DFT results

- Ti4RuFe3 (P4/mmm): r²SCAN a 2.976 Å, lattice parameter c 11.88 Å, D_calc 7.259 g/cm³, average distance from each atom to its closest neighbor 2.569 Å, shortest nearest-neighbor distance 2.561 Å
- Hf4IrCo3 (R-3m): r²SCAN a 4.523 Å, lattice parameter c 22.20 Å
- MgMoF6 (P-31c), Fe substituting for Mo, 1 in 6: r²SCAN a 4.966 Å, lattice parameter c 9.398 Å, ⟨d⟩ from the doped site to its 6 NNs 1.941 Å, change in cell volume per atom -1.032 %
- BaV2P2 (I4/mmm), chromium incorporated on the vanadium sublattice (Cr_V), 1 of 10 replaced: r²SCAN a 3.795 Å, lattice parameter c 13.62 Å, ⟨d⟩ from the doped site to its 8 NNs 2.509 Å, change in cell volume per atom -0.699 %
- Al2NAs (P3m1), silicon incorporated on the nitrogen sublattice (Si_N), 1 of 9 replaced: r²SCAN a 3.571 Å, lattice parameter c 5.990 Å, ⟨d⟩ from the doped site to its 4 NNs 2.403 Å, change in cell volume per atom 3.854 %
- TaIrSi (Pnma), aluminum incorporated on the silicon sublattice (Al_Si), 1 of 8 replaced: r²SCAN a 6.408 Å, lattice parameter b 3.798 Å, lattice parameter c 7.282 Å, ⟨d⟩ from the doped site to its 9 NNs 2.607 Å, change in cell volume per atom 0.663 %
- Ta3V4Sn (P4/mmm): r²SCAN a 4.506 Å, lattice parameter c 6.296 Å
- SnGe4Se3Te2 (P1): GGA-PBEsol a 4.067 Å, lattice parameter b 4.067 Å, lattice parameter c 17.16 Å
- stannite Cu2HgSnS4, bismuth incorporated on the copper sublattice (Bi_Cu), 1 of 8 replaced: GGA-PBEsol a 5.627 Å, lattice parameter c 11.13 Å, ⟨d⟩ from the doped site to its 4 NNs 2.697 Å, change in cell volume per atom 5.769 %
- BeTlSbCl6 (P3): r2SCAN+rVV10 a 6.820 Å, lattice parameter c 6.075 Å, D_calc 3.717 g/cm³, average distance from each atom to its closest neighbor 2.281 Å, average interlayer spacing 6.075 Å
- In2Ga5Sb7 (P1), aluminum incorporated on the indium sublattice (Al_In), 1 of 4 replaced: GGA-PBEsol a 6.204 Å, lattice parameter b 7.596 Å, lattice parameter c 9.801 Å, ⟨d⟩ from the doped site to its 4 NNs 2.681 Å, change in cell volume per atom -1.307 %
- AlB2N2P (P3m1), Si substituting for N (site 2 of 4), 25% Si: r2SCAN+rVV10 a 2.739 Å, lattice parameter c 20.02 Å, ⟨d⟩ from the doped site to its 3 NNs 2.094 Å, change in cell volume per atom 4.504 %
- CaYPS (R3m): HSE a 4.028 Å, lattice parameter c 19.87 Å, D_calc 3.426 g/cm³, average distance from each atom to its closest neighbor 2.818 Å, average distance between S and its 6 nearest neighbours 2.890 Å
- Ni9In2Sn (P4/mmm): r²SCAN a 3.696 Å, lattice parameter c 11.09 Å
- MgPd3Au12 (P4/mmm): r²SCAN a 4.094 Å, lattice parameter c 16.14 Å
- ScSb3Se4Te2 (Pm): HSE06+D3 a 7.076 Å, lattice parameter b 4.033 Å, lattice parameter c 10.16 Å, D_calc 5.782 g/cm³, average distance from each atom to its closest neighbor 2.774 Å, cell angle beta (conventional cell) 103.6 °